Computed values

compound  case  functional  remark  desorption energy of the etch product [eV]
amorphous HfF4  reaction HfBr* + 3 F* → Hf vacancy + HfF3Br(g) at a top Hf atom (originally bonded to 6 F), 1.39 nm² cell  HSE06-D3(BJ)//r2SCAN+rVV10  not checked against measurements; one site of one small amorphous model  2.77
clean In2O3(111), bixbyite (D5_3) structure  reaction In(SCH3)3* + 3 H* (on O) → In vacancy holding 3 H + In(SCH3)3(g) at a top In atom (originally bonded to 5 O), simulation cell with a 1.78 nm² cross-section parallel to the surface  HSE06-D3(BJ)//r2SCAN+rVV10  not checked against measurements; a state may be metastable  3.59
InF3(01-12) facet  reaction In(PMe3)* + 3 F* → In vacancy + InF3(PMe3)(g) at a top In atom (originally bonded to 6 F), simulation cell with a 1.17 nm² cross-section parallel to the surface  HSE06-D3(BJ)//r2SCAN+rVV10  not checked against measurements  4.81
bare anatase TiO2(101)  reaction Ti(OCH3)4* + 4 H* (on O) → Ti vacancy holding 4 H + Ti(OCH3)4(g) at a top Ti atom (originally bonded to 5 O), 1.55 nm² cell  RPBE//r2SCAN+rVV10  not checked against measurements; a state may be metastable  0.09
ScF3(100) at its fivefold site  reaction Sc(HCOO)3* → Sc vacancy + Sc(HCOO)3(g) at a top Sc atom (originally bonded to 5 F), 1.62 nm² cell  ωB97M-V//r2SCAN+rVV10  not checked against measurements; a state may be metastable; the vacancy's form may be peculiar to r2SCAN+rVV10  5.96
Cu(111) + adatom  reaction Cu(tfac)* → Cu(tfac)(g) (tfac = trifluoroacetylacetonate) at the added Cu atom (originally bonded to 3 Cu), simulation cell with a 1.37 nm² cross-section parallel to the surface  r2SCAN+rVV10  not checked against measurements  2.73
MnCl2(10-14) facet  reaction Mn(CH3)* + Cl* → Mn vacancy + MnCl(CH3)(g) at a top Mn atom (originally bonded to 5 Cl), simulation cell with a 1.58 nm² cross-section parallel to the surface  HSE06-D3(BJ)//r2SCAN+rVV10  not checked against measurements  2.36
PbF2 (β polymorph), (111) surface  reaction Pb(acac)* + F* → Pb vacancy + PbF(acac)(g) at a top Pb atom (originally bonded to 7 F), simulation cell with a 1.35 nm² cross-section parallel to the surface  r2SCAN+rVV10  not checked against measurements; the vacancy's form may be peculiar to r2SCAN+rVV10  2.57
fluorinated β-Ga2O3 (010) surface with an F coverage of 11.6 nm⁻²  reaction Ga(CH3)* + 2 F* → Ga vacancy + GaF2(CH3)(g) at a top Ga atom (originally bonded to 3 F and 2 O), simulation cell with a 1.37 nm² cross-section parallel to the surface  ωB97M-V//r2SCAN+rVV10  not checked against measurements; the surface is metastable, as it has a lower form  4.38
β-ZrF4(100)  reaction ZrI3* + F* → Zr vacancy + ZrFI3(g) at a top Zr atom (originally bonded to 6 F), 1.54 nm² cell  HSE06-D3(BJ)//r2SCAN+rVV10  not checked against measurements  2.17
LaCl3(10-10) facet  reaction La(acac)* + 2 Cl* → La vacancy + LaCl2(acac)(g) at a top La atom (originally bonded to 8 Cl), simulation cell with a 1.96 nm² cross-section parallel to the surface  RPBE//r2SCAN+rVV10  not checked against measurements  1.47
bare wurtzite ZnO(10-10)  reaction ZnCl2(TMEDA)* + 2 H* (on O) → Zn vacancy holding 2 H + ZnCl2(TMEDA)(g) (TMEDA = tetramethylethylenediamine) at a top Zn atom (originally bonded to 3 O), 1.34 nm² cell  ωB97M-V//r2SCAN+rVV10  not checked against measurements; a state may be metastable  3.03
NiCl2(10-14) facet  reaction Ni(CF3COO)2* → Ni vacancy + Ni(CF3COO)2(g) at a top Ni atom (originally bonded to 5 Cl), simulation cell with a 1.44 nm² cross-section parallel to the surface  RPBE//r2SCAN+rVV10  not checked against measurements; another spin state is close in energy  0.67
a-Al2O3 with an areal fluorine density of 7.2×10¹⁴ cm⁻²  reaction Al(py)2* + 3 F* → Al vacancy + AlF3(py)2(g) (py = pyridine) at a top Al atom (originally bonded to 2 O and 2 F), simulation cell with a 1.11 nm² cross-section parallel to the surface  HSE06-D3(BJ)//r2SCAN+rVV10  not checked against measurements; a state may be metastable; crowded by its periodic images; one patch of a glass that a learned potential made; the surface is metastable, as it has a lower form  3.16
α-AlF3 (11-20)  reaction Al(CH3)* + 2 F* → Al vacancy + AlF2(CH3)(g) at a top Al atom (originally bonded to 5 F), simulation cell with a 1.39 nm² cross-section parallel to the surface  RPBE//r2SCAN+rVV10  not checked against measurements  2.02
Ir(111) + adatom  reaction Ir(hfac)* → Ir(hfac)(g) at the added Ir atom (originally bonded to 3 Ir), simulation cell with a 1.59 nm² cross-section parallel to the surface  rev-vdW-DF2//r2SCAN+rVV10  not checked against measurements  5.11
GaF3(01-12) at its fivefold site  reaction Ga(OCH3)2* + F* → Ga vacancy + GaF(OCH3)2(g) at a top Ga atom (originally bonded to 5 F), simulation cell with a 2.01 nm² cross-section parallel to the surface  rev-vdW-DF2//r2SCAN+rVV10  not checked against measurements; a state may be metastable  4.18
LaF3(0001) facet  reaction La(CO)2* + 3 F* → La vacancy + LaF3(CO)2(g) at a top La atom (originally bonded to 9 F), simulation cell with a 1.33 nm² cross-section parallel to the surface  ωB97M-V//r2SCAN+rVV10  not checked against measurements; a state may be metastable  3.66
fluorinated monoclinic HfO2(-111), with 18.3 F per nm²  reaction Hf(C2H5)3* + F* → Hf vacancy + HfF(C2H5)3(g) at a top Hf atom (originally bonded to already come out onto the surface, 6.3 Å from its site, and has 6 F), in a rebuilt form of the surface, 1.31 nm² cell  ωB97M-V//r2SCAN+rVV10  not checked against measurements; the surface has many rebuilt forms, and lower ones may exist; the surface is metastable, as it has a lower form  2.98
MgCl2(10-14) facet  reaction Mg(OH)* + Cl* → Mg vacancy + MgCl(OH)(g) at a top Mg atom (originally bonded to 5 Cl), simulation cell with a 1.56 nm² cross-section parallel to the surface  ωB97M-V//r2SCAN+rVV10  not checked against measurements  4.20
amorphous-state AlOF  reaction AlBr2* + F* → Al vacancy + AlFBr2(g) at a top Al atom (originally bonded to 4 F and 2 O), reconstructed surface, 1.39 nm² cell  RPBE//r2SCAN+rVV10  not checked against measurements; a state may be metastable; one site of one small amorphous model  2.24
fluorinated bixbyite Y2O3(111) with 3.1 F/nm²  reaction Y(acac)* + 2 F* → Y vacancy + YF2(acac)(g) at a top Y atom (originally bonded to 3 O and 3 F), simulation cell with a 1.94 nm² cross-section parallel to the surface  HSE06-D3(BJ)//r2SCAN+rVV10  not checked against measurements; a state may be metastable  7.58
ZnF2(110) facet  reaction Zn(NH3)2* + 2 F* → Zn vacancy + ZnF2(NH3)2(g) at a top Zn atom (originally bonded to 5 F), simulation cell with a 1.65 nm² cross-section parallel to the surface  RPBE//r2SCAN+rVV10  not checked against measurements; a state may be metastable  1.88
ZrF4 (β polymorph), (100) surface  reaction Zr(py)* + 4 F* → Zr vacancy + ZrF4(py)(g) (py = pyridine) at a top Zr atom (originally bonded to 6 F), simulation cell with a 1.54 nm² cross-section parallel to the surface  ωB97M-V//r2SCAN+rVV10  not checked against measurements  4.16
CoCl2(10-14) with one added CoCl2 unit  reaction Co(acac)* + Cl* → CoCl(acac)(g) at the added Co atom (originally bonded to 4 Cl), simulation cell with a 1.49 nm² cross-section parallel to the surface  r2SCAN+rVV10  not checked against measurements  1.80
bare amorphous HfO2  reaction Hf(acac)4* + 4 H* (on O) → Hf vacancy holding 4 H + Hf(acac)4(g) at a top Hf atom (originally bonded to 5 O), 1.19 nm² cell  ωB97M-V//r2SCAN+rVV10  not checked against measurements; a state may be metastable; crowded by its periodic images; one patch of a glass that a learned potential made  3.13
CuCl2(001)  reaction Cu(N2H4)* + 2 Cl* → Cu vacancy + CuCl2(N2H4)(g) at a top Cu atom (originally bonded to 4 Cl), 1.67 nm² cell  HSE06-D3(BJ)//r2SCAN+rVV10  not checked against measurements; a lower magnetic state may exist; a state may be metastable; its electronic state is in doubt  2.53
Ru(0001) with an adatom  reaction Ru(hfac)2* → Ru(hfac)2(g) at the added Ru atom (originally bonded to 3 Ru), 1.57 nm² cell  RPBE//r2SCAN+rVV10  not checked against measurements  0.22
Co(0001) + adatom  reaction CoCl2(CO)2* → CoCl2(CO)2(g) at the added Co atom (originally bonded to 3 Co), simulation cell with a 1.31 nm² cross-section parallel to the surface  RPBE//r2SCAN+rVV10  not checked against measurements; a state may be metastable; another spin state is close in energy  1.98
Rh(111) + adatom  reaction RhCl2(CO)* → RhCl2(CO)(g) at the added Rh atom (originally bonded to 3 Rh), simulation cell with a 1.55 nm² cross-section parallel to the surface  r2SCAN+rVV10  not checked against measurements; a state may be metastable; its electronic state is in doubt; r2SCAN+rVV10's magnetism here may be an artefact  4.53
AgCl(100)  reaction Ag(NH3)* + Cl* → Ag vacancy + AgCl(NH3)(g) at a top Ag atom (originally bonded to 4 Cl), 1.81 nm² cell  ωB97M-V//r2SCAN+rVV10  not checked against measurements; the whole slab distorted, so it may not be the real surface  2.55